Q: What does DFT-PBE give for Hf$_\text{Nb}$ (3-fold site) in Nb$_{4}$AlC$_{3}$ (space group #194) (4.17% Hf-doped)?
A: The unit-cell edge length a is 3.148 Å, the unit cell dimension c is 24.35 Å, the average of the 3 shortest interatomic distances from the doping site is 2.228 Å and the atomic volume change ΔΩ/Ω$_{0}$ is 0.425 %.

Q: What does DFT-r2SCAN give for Li2FeNiO4 (space group I-4m2) (remark: doubtful)?
A: The density of states within about 0.4 eV of the Fermi energy is 0.287 states/eV per atom and the spin polarization around the Fermi energy is 46.23 %.

Q: What does DFT-r2SCAN give for neutral V$_\text{Sn}$ (site 1 of 2) in AgCu$_{5}$Sn$_{2}$ (space group #25) (32-atom supercell, elemental reference states)?
A: The defect formation energy is 1.4 eV.

Task: estimate the r²SCAN+rVV10 result for the (010) surface plane of Hg$_{3}$ZnSe$_{2}$Te$_{2}$ (space group #8) (film thickness 10.9 Å).
Answer: valence band maximum below the vacuum level 5.3 eV

Q: What does r²SCAN+rVV10 give for MnCoSi (space group #62)?
A: The net magnetization is 1.2 μB per atom.

Task: estimate the HSE06@PBE result for a sheet of SnPtS$_{2}$Se$_{2}$ (space group #6) (number of layers: 2).
Answer: calculated smallest direct gap 1.757 eV

Task: estimate the DFT-r2SCAN result for a sheet of SbGaSe$_{2}$Te (space group #160) (number of layers: 2) (remark: doubtful: it includes the strain energy of another functional's geometry).
Answer: cleavage energy 0.1 J/m2

Task: estimate the DFT (LDA) result for InGa$_{3}$Se$_{2}$S$_{2}$ (space group #156).
Answer: m$_{e}$* 0.13 m_0

Q: What does MACE-MPA-0 (machine-learned potential) give for a neutral O vacancy (next to 1 Cu) in Cu2InAlO4 (space group R-3m) (32-atom cell, from the pure elements)?
A: The defect formation energy is 4.3 eV.

Task: estimate the DFT-PBEsol result for neutral V$_\text{N}$ (site 3 of 4) in In$_{6}$GaAlN$_{8}$ (space group #156) (32 atoms/cell).
Answer: average outward breathing displacement of the defect's nearest neighbours -0.019 Å and largest displacement magnitude among host-lattice atoms 0.220 Å

Task: estimate the DFT (LDA) result for S substituting for As in SrCu2As2 (space group P-3m1) (8.33% S).
Answer: density of states within about 0.4 eV of the Fermi energy 0.622 states/eV per atom

Task: estimate the DFT-PBEsol result for a neutral Mg-on-Zn antisite (site 3 of 4) in MgCdZn4O6 (space group Cm) (24-atom cell).
Answer: average outward breathing displacement of the defect's nearest neighbours -0.004 Å and largest displacement magnitude among host-lattice atoms 0.012 Å

Task: estimate the PBE+D3 result for the (010) surface plane of InS (space group #58) (film thickness 21.4 Å) (remark: doubtful: it includes the strain energy of another functional's geometry).
Answer: surface formation energy 0.9 J/m2

Q: What does DFT-PBEsol give for the (100) surface plane of Co$_{2}$Si (space group #62) (film thickness 7.2 Å)?
A: The net magnetization is 0.5 μB per atom.

Q: What does DFT-PBEsol give for the (110) surface of Pb5SeTe4 (space group I4/mmm) (9.6 Å film)?
A: The EA is 3.8 eV.

Q: What does DFT-PBE give for the (001) surface plane of β-Sn (space group #141) (film thickness 12.9 Å)?
A: The mean distance to the closest neighbouring atom is 3.075 Å, the film thickness measured between the outermost atomic centers is 12.30 Å and the shortest interatomic distance is 3.009 Å.

Task: estimate the DFT-HSE06 result for Si$_{8}$Ge$_{7}$Sn (space group #8).
Answer: calculated widest gap in the density of states around E$_{F}$ 0.687 eV and calculated energy separation between the highest filled and lowest empty states 0.687 eV

Q: What does GFN1-xTB (tight binding) give for SnSi4C5 (space group Cm)?
A: The m$_{e}$* is 0.43 m_0.

Q: What does DFT-r2SCAN give for Mn$_{3}$Fe$_{3}$Sb$_{2}$P (space group #174)?
A: The net magnetization is 1.7 μB per atom.

Task: estimate the DFT-PBE result for TiSiO4 (space group Cmmm) (remark: doubtful).
Answer: static k value 169
In the lab, Ti0.5Si0.5O2 (alloy) shows a static permittivity of 23 (sol-gel film calcined at 600 C, 0.5 kHz to 13 MHz, approximate).

Task: estimate the RPBE result for the (11$\bar{2}$0) surface plane of wurtzite CuCl (film thickness 9.3 Å).
Answer: calculated smallest direct gap 1.584 eV
Experiment gives bulk CuCl (F-43m) a band gap of 3.4 eV (direct).

Q: What does r²SCAN+rVV10 give for LuRu$_{2}$Si$_{2}$ (space group #139)?
A: The density of states within about 0.4 eV of the Fermi energy is 0.430 states/eV per atom.

Q: What does DFT (LDA) give for LuTlAsCl (space group #160)?
A: The calculated smallest direct gap is 2.136 eV.

Q: What does DFT-PBEsol give for HfZrTiCN$_{2}$ (space group #38) (remark: doubtful: it includes the strain energy of another functional's geometry)?
A: The ΔE$_{mix}$ vs. I4mm HfZr$_{2}$CN$_{2}$ and I4mm HfTi$_{2}$CN$_{2}$ is 34.68 meV atom⁻¹.

Q: What does DFT-PBEsol give for ScInSi$_{2}$O$_{7}$ (space group #5)?
A: The m$_{e}$* is 0.52 m_0.

Task: estimate the DFT-PBE result for the (10$\bar{1}$0) surface plane of wurtzite SiC (H-passivated thin film, t = 8.0 Å).
Answer: EA 2.0 eV

Task: estimate the HSE06@PBE result for a sheet of WMoS$_{2}$Te$_{2}$ (space group #8) (number of layers: 2).
Answer: valence band maximum below the vacuum level 5.1 eV

Task: estimate the r²SCAN+SOC result for neutral V$_\text{Ta}$ in TaWC (space group #156) (27 atoms/cell).
Answer: density of states within about 0.4 eV of the Fermi energy 0.406 states/eV per atom

Q: What does DFT-PBE give for Pd$_\text{Cu}$ in RuCu$_{2}$Al$_{6}$ (space group #164) (site fraction 1/8) (remark: doubtful: it includes the strain energy of another functional's geometry)?
A: The substitution energy is -1.3 eV.

Q: What does LDA+SOC give for a sheet of BiSbSTe2 (space group R3m) (1 layer) (remark: doubtful: it includes the strain energy of another functional's geometry)?
A: The formation energy from the elements is -0.2 eV/atom.

Task: estimate the DFT-PBEsol result for the (010) surface plane of HfCoNiSi$_{2}$ (space group #12) (film thickness 5.5 Å).
Answer: calculated band gap 0.0 eV

Q: What does DFT-PBEsol give for the (10-11) surface of IrCo6 (space group R-3) (4.2 Å film)?
A: The net magnetization is 1.6 μB per atom.